Simulation summary

compound & symmetry & system & theory & remark & result \\
\hline
tetragonal yttrium oxychloride & P4/nmm & (100) surface plane, 9.8 Å thin film & DFT (PBE) & - & CBM depth below vacuum 1.75 eV \\
AlInCu2Se4 & P-3m1 & (11-20) surface plane, 5.9 Å thin film & DFT (PBE) & - & avg. NN distance r_NN 2.408 Å; height difference between the highest and lowest nuclei in the film 4.332 Å; shortest interatomic distance d_min 2.338 Å \\
Hf4As2O4BrCl & P1 & - & MACE-MPA-0+D3(BJ) (machine-learned potential) & - & E_f -2.31 eV per atom \\
Al4NiCoFe2 & P4/mmm & - & DFT (PBE) & - & DOS near E_F (about ±0.4 eV) 0.528 states/eV per atom; ΔE_mix vs. Fm-3m FeNiAl2 and Fm-3m FeCoAl2 -17.69 meV atom⁻¹ \\
Hf3GeSi2N8 & Pm & - & DFT (PBEsol) & - & electron effective mass 0.40 mₑ \\
SnGeN2 & Ima2 & (010) surface plane, 3.8 Å thin film & HSE06@PBE & - & calculated band-gap energy 1.72 eV \\
MoC & F-43m & - & DFT (PBE) & - & volume per atom 12.9 A^3/atom \\
AlIn4Sb5 & Cm & Ge_In (site 1 of 4), 1 of 12 replaced & MACE-MPA-0 (machine-learned potential) & - & ΔE_sub 0.85 eV \\
Hf3S5Se & R3 & - & r²SCAN+D3(BJ) & - & electron effective mass 0.59 mₑ \\
TiKO3 & Pmm2 & neutral H_i, 30-site supercell & DFT (PBE) & - & DOS near E_F (about ±0.4 eV) 0.398 states/eV per atom \\
FeLiP & P4/nmm & As_P, 1 of 8 replaced & DFT (PBE) & - & length of lattice vector a 3.710 Å; lattice parameter c 5.929 Å; average of the 4 shortest interatomic distances from the doping site 2.339 Å; lattice volume change on a per-atom basis 1.173 % \\
CdI2 & - & Al substituting for Cd in a sheet, under +2.25% of biaxial strain in its plane, 14.3% Al & DFT (PBEsol) & - & ionization energy 4.43 eV \\
SiGe3 & P-4m2 & neutral V_Si, 32-atom supercell, Si-rich conditions & r2SCAN meta-GGA & - & formation enthalpy 3.15 eV \\
fluorite-type LuH2 & Fm-3m & (111) surface, 8.7 Å film & r²SCAN+D3(BJ) & - & work function φ 2.93 eV \\
Sn5SiGe6 & P3m1 & - & optB86b-vdW & doubtful: it includes the strain energy of another functional's geometry & E_f 0.06 eV per atom \\
tetragonal lanthanum vanadate & I4_1/amd & (110) surface plane, 10.5 Å thin film & DFT (PBEsol) & - & CBM depth below vacuum 4.31 eV \\